| formula | symmetry | method | result |
|---|---|---|---|
| ScTi4Fe5 | P4/mmm | r2SCAN meta-GGA | mean Bader charge on scandium atoms 1.37 e; mean Bader charge on titanium atoms 1.29 e; mean Bader charge on iron atoms -1.31 e |
| SrMgInSn2 | I-4m2 | r2SCAN meta-GGA | average volume per atom 29.0 Å³ per atom |
| TiMo2Sn | Ama2 | r2SCAN meta-GGA | single-crystal elastic constant C44 118 GPa; single-crystal elastic constant C55 72.7 GPa; single-crystal elastic constant C66 77.0 GPa |
| ScZr5P6 | C2/m | r2SCAN meta-GGA | reflectance dip wavelength 600 nm; reflectivity at the bottom of the spectral dip 34 % |
| BaSrMnS3 | Cmcm | r2SCAN+rVV10 | spacing between the uppermost valence band and the next one of like spin 0.00 eV |
| FePaV2O6 | P1 | r2SCAN+U | average volume per atom 11.7 Å³ per atom |
| Pt2InSn2 | P63/mmc | r2SCAN meta-GGA | Pt–Sn nearest-neighbor distance 2.68 Å; Pt–In nearest-neighbor distance 2.87 Å |
| Hf2Co4Ga3 | C2/m | r2SCAN meta-GGA | 4p-projected electron count per Ga site in the occupied bands 2.5; centre of gravity of the occupied Ga 4p states with respect to the Fermi energy -3.64 eV |
| Ca4AuSn8 | Pmm2 | r2SCAN meta-GGA | average Bader volume of Ca 15.1 Å3; average Bader volume of Au 29.7 Å3; average Bader volume of Sn 33.6 Å3 |
| Zr2GaGe3 | Amm2 | r2SCAN meta-GGA | single-crystal elastic constant C44 88.3 GPa; single-crystal elastic constant C55 81.7 GPa; single-crystal elastic constant C66 118 GPa |
| VMoPt4 | P4/mmm | r2SCAN meta-GGA | V–Pt nearest-neighbor distance 2.68 Å; Mo–Pt nearest-neighbor distance 2.74 Å |
| Mn2CrV3(PO4)6 | P1 | r2SCAN+U | hole effective mass m_h* at 9° from [001] 28 m_0 |
| Zn2GaAl4 | R-3m | r2SCAN meta-GGA | single-crystal elastic constant C11 133 GPa; single-crystal elastic constant C12 63.5 GPa; single-crystal elastic constant C13 64.5 GPa; single-crystal elastic constant C33 122 GPa; single-crystal elastic constant C44 21.3 GPa; single-crystal elastic constant C14 2.5 GPa |
| Sc4RhGe8 | Pmm2 | r2SCAN meta-GGA | mean Bader charge on scandium atoms 1.54 e; mean Bader charge on rhodium atoms -1.07 e; mean Bader charge on germanium atoms -0.63 e |
| Ra2MnCl6 | P21/c | HSE06 hybrid DFT | calculated direct gap E_g^dir 5.29 eV; calculated energy gap including spin-orbit interaction 5.28 eV |
| Na2CdNiF6 | P21/c | r2SCAN+U | calculated energy band gap 4.17 eV |
| SrCaAl2Si2 | P-3m1 | r2SCAN meta-GGA | ΔE_f -0.44 eV atom⁻¹ |
| GaOF | Fddd | r2SCAN meta-GGA | ΔE(VB1–VB2) 0.20 eV |
| Hf4Co2In5 | P2/m | r2SCAN meta-GGA | maximum sphere-projected spin moment 0.92 μ_B |
| KTlTcBr6 | P-31c | r2SCAN+rVV10 | ΔE_f -0.95 eV atom⁻¹ |
| C10H18Cu3N4O16P4 | P-1 | r2SCAN+rVV10 | electron effective mass along the b axis 4.5 m_0 |
| Ba2Ir2Sn2N | C2/m | r2SCAN meta-GGA | imaginary part of the interband dielectric function at 0.5 eV 33; imaginary part of the interband dielectric function at 0.75 eV 18; imaginary part of the interband dielectric function at 1 eV 11; imaginary part of the interband dielectric function at 1.25 eV 11; imaginary part of the interband dielectric function at 1.5 eV 13; imaginary part of the interband dielectric function at 2 eV 11 |
| SrIrIn3Ga | Pmma | r2SCAN meta-GGA | unscreened intraband plasma energy 3.86 eV; minimum Drude plasma frequency over polarization directions 3.17 eV; lowest volume plasmon energy E_p 12.42 eV; fraction of incident sunlight absorbed by an opaque specimen 46 %; VLT (10 nm film) 15 %; spectral width of the hyperbolic regime 0.00 eV |
| ZrFe4P12 | Im-3 | r2SCAN meta-GGA | principal component of the electric field gradient at the zirconium site 0.00 ×10²¹ V/m²; principal component of the electric field gradient at the iron site 4.10 ×10²¹ V/m²; iron electric field gradient (EFG) asymmetry parameter 0.00; principal component of the electric field gradient at the phosphorus site -6.07 ×10²¹ V/m²; phosphorus electric field gradient (EFG) asymmetry parameter 0.62 |
| Ca6MgGa5 | Cmmm | r2SCAN meta-GGA | imaginary part of the interband dielectric function at 3 eV 8.1; imaginary part of the interband dielectric function at 5 eV 4.2 |
| Ti4GaP | P4/mcc | r2SCAN meta-GGA | unsigned quadrupole coupling constant (QCC) of Ga 19.6 MHz; highest nuclear quadrupole resonance frequency of gallium 9.80 MHz; principal component of the electric field gradient at the phosphorus site 8.33 ×10²¹ V/m²; phosphorus electric field gradient (EFG) asymmetry parameter 0.00 |
| Y4RuCu3 | P4/mmm | r2SCAN meta-GGA | single-crystal elastic constant C11 145 GPa; single-crystal elastic constant C12 52.4 GPa; single-crystal elastic constant C13 54.8 GPa; single-crystal elastic constant C33 131 GPa; single-crystal elastic constant C44 37.8 GPa; single-crystal elastic constant C66 34.4 GPa |
| IrIn2Sn | Cmcm | r2SCAN meta-GGA | single-crystal elastic constant C11 124 GPa; single-crystal elastic constant C12 92.2 GPa; single-crystal elastic constant C13 82.5 GPa; single-crystal elastic constant C22 201 GPa; single-crystal elastic constant C23 73.0 GPa; single-crystal elastic constant C33 113 GPa |
| Mg2AuZn6 | C2/m | r2SCAN meta-GGA | average Bader volume of Mg 6.6 Å3; average Bader volume of Au 33.1 Å3; average Bader volume of Zn 16.6 Å3 |
| BaGeN2 | Cmce | r2SCAN meta-GGA | conduction-band effective mass 0.36 m_0 |
| Cs2CdH2Br6 | C2/m | r2SCAN+rVV10 | DOS effective mass m_d* of the conduction band 0.39 m_0; conduction band effective density of states N_c at room temperature 6.2e+18 cm^-3; energy separation between the two lowest conduction bands 0.96 eV; effective mass of a hole (m*_h) 1.4 m_0; valence-band density-of-states effective mass 2.9 m_0; valence band effective density of states N_v at room temperature 1.2e+20 cm^-3 |
| double perovskite Mn2FeSbO6 | - | r2SCAN+U | maximum sphere-projected spin moment 4.20 μ_B; energy by which the best altermagnetic configuration is favored over the best non-altermagnetic one -2.4 meV per magnetic atom |